compound & symmetry & system & functional & result \\
\hline
AlCo2La2 & Cmmm, #65 & - & r2SCAN & Al 3p orbital occupancy per atom 2.1; mean energy of the filled aluminum 3p states measured from the Fermi level -1.58 eV \\
Ga2Ag3La4 & P-3m1, #164 & - & r2SCAN & formation enthalpy -0.4 eV atom⁻¹ \\
AuCa2Sb & Fm-3m, #225 & - & r²SCAN+rVV10 & distance to the convex hull 43 meV per atom; cohesive energy (E_coh) 3.77 eV atom⁻¹; ρ 6.42 g/cm³; formation enthalpy with spin-orbit coupling -0.997 eV atom⁻¹ \\
Mg7Au2Ga & P3m1 & - & r2SCAN & volume per atom 21 Å³/atom \\
C15H16N4O & P-1, #2 & - & r²SCAN+rVV10 & electric field gradient Vzz at O -12.9 ×10²¹ V/m²; quadrupole asymmetry parameter for oxygen 0.71; magnitude of CQ(O) 7.97 MHz; highest-frequency O NQR line 2.21 MHz \\
Mn3WSc2 & C2/m, #12 & - & r2SCAN & elastic constant C11 134 GPa; elastic constant C12 38.6 GPa; elastic constant C13 46.4 GPa; elastic constant C22 154 GPa; elastic constant C23 49.2 GPa; elastic constant C33 162 GPa \\
Rb2K3InBr6 & C2/m & - & r²SCAN+rVV10 shifted to the HSE06 gap & refractive index n (λ → ∞) 1.73; ε_inf 2.99; 589 nm refractive index 1.78; double refraction at long wavelengths 0.007; optical birefringence at 589 nm 0.007; Abbe number 22 \\
Sn2VBr6 & P21/c & 119Sn Mössbauer spectrum & r²SCAN+rVV10 & isomer shift at Sn nuclei (CaSnO3 or SnO2 standard) 3.88 mm/s; Sn Mössbauer ΔEQ 0.77 mm/s; electric field gradient Vzz at Sn -8.75 ×10²¹ V/m²; quadrupole asymmetry parameter for tin 0.63 \\
Y2CoOs3 & R-3m & - & r2SCAN & volume per atom 17 Å³/atom \\
perovskite KCuF3 & I4/mcm & - & r²SCAN+U & mean net atomic charge of K from Bader analysis 0.90 e; mean net atomic charge of Cu from Bader analysis 1.43 e; mean net atomic charge of F from Bader analysis -0.78 e \\
Ti2F13 & P-1, #2 & - & HSE06 & largest unsigned sphere-projected magnetic moment among fluorine sites 0.25 μ_B \\
CdRb4F6 & R-3c, #167 & - & r2SCAN & shortest Cd–F bond length 2.25 Å; shortest Rb–F bond length 2.74 Å \\
MgLaGe2 & Pnma, #62 & - & r2SCAN & volume per atom 23 Å³/atom \\
BaSr2MnSe4 & Cmcm & - & r²SCAN+rVV10 & conduction-band effective mass 0.70 m_e \\
In3BiSr2O8 & R3m, #160 & - & r2SCAN & bulk/shear modulus ratio 3.49; speed of longitudinal sound waves 4.63 km/s; speed of sound (transverse waves) 2.11 km/s; mean acoustic wave velocity 2.37 km/s; Debye temperature θD 281 K; lower limit of lattice thermal conductivity 0.77 W/mK \\
Na2MgPuTe4 & P2/m & - & r²SCAN+rVV10 & conduction-band effective mass 5.90 m_e \\
GaN5O14 & I-4, #82 & - & HSE06 & calculated energy band gap 3.8 eV \\
Cu11Ga3 & Amm2 & - & r2SCAN & spectral extent of optical hyperbolicity 0.00 eV; average interband dielectric loss factor ε″ over the 800–2500 nm band 32 \\
Ga3ZnON3 & P1, #1 & - & r2SCAN & calculated energy band gap 1.7 eV \\
Sc6As2PS3 & C2/m, #12 & - & r2SCAN & electric field gradient Vzz at As 0.42 ×10²¹ V/m²; quadrupole asymmetry parameter for arsenic 0.23; magnitude of CQ(As) 3.16 MHz; highest-frequency As NQR line 1.59 MHz; electric field gradient Vzz at P 0.29 ×10²¹ V/m²; quadrupole asymmetry parameter for phosphorus 0.36 \\
Cu6Mg6La & Immm, #71 & - & r2SCAN & volume per atom 17 Å³/atom \\
MgLa2Ge6 & C2/m, #12 & - & r2SCAN & PDOS(EF) of lanthanum 5d orbitals per eV per atom of La 0.31; PDOS(EF) of lanthanum 4f orbitals per eV per atom of La 0.061; PDOS(EF) of germanium 4s orbitals per eV per atom of Ge 0.023; PDOS(EF) of germanium 4p orbitals per eV per atom of Ge 0.12 \\
UK5S5 & C2/m, #12 & - & r²SCAN+rVV10 & average Bader volume of K 21.7 Å3; average Bader volume of U 19.6 Å3; average Bader volume of S 37.0 Å3 \\
AgCuSc2 & Fm-3m, #225 & - & r2SCAN & average interband dielectric loss factor ε″ over the 800–2500 nm band 18 \\
AgY4TeSe2 & P2/m, #10 & - & r²SCAN+rVV10 & Drude plasma energy ħΩ_p 3.03 eV; root-mean-square Fermi velocity 4.05 ×10⁵ m/s; ρ·λ 23.0 ×10⁻¹⁶ Ω m²; ħω_p,min 2.65 eV; maximum Drude plasma frequency 3.35 eV; figure of merit ρλ along the optimal transport axis 19.3 ×10⁻¹⁶ Ω m² \\
C20H14Cl2 & P21/c & - & r²SCAN+rVV10 & average Bader volume of C 10.0 Å3; average Bader volume of H 6.6 Å3; average Bader volume of Cl 31.9 Å3 \\
RbBrO3 & R3m & - & HSE06 & calculated energy band gap 5.4 eV \\
GaInMgTe4 & I-4, #82 & - & r²SCAN+rVV10 shifted to the HSE06 gap & calculated absorption onset energy minus bandgap 0.05 eV; photon energy at which the direct absorption coefficient reaches 10 μm⁻¹ 2.67 eV; direct optical absorption coefficient α at λ = 589 nm 0.00 per μm; ideal solar conversion efficiency of a 0.5 micron thick PV cell without phonon-assisted absorption 18.1 % \\
C5H7N3 & P212121 & - & r²SCAN+rVV10 & formation enthalpy -0.1 eV atom⁻¹ \\
Zn2SrGe2 & I4/mmm, #139 & - & r2SCAN & DOS(EF) 0.17 per eV per atom \\
NiCo2MnN & P4/mmm, #123 & - & r2SCAN & electric field gradient Vzz at Mn -4.74 ×10²¹ V/m²; quadrupole asymmetry parameter for manganese 0.00; magnitude of CQ(Mn) 37.8 MHz; highest-frequency Mn NQR line 11.4 MHz; electric field gradient Vzz at Co 1.81 ×10²¹ V/m²; quadrupole asymmetry parameter for cobalt 0.45 \\
Zn2Au2LaCa & P-3m1, #164 & - & r2SCAN & volume per atom 23 Å³/atom \\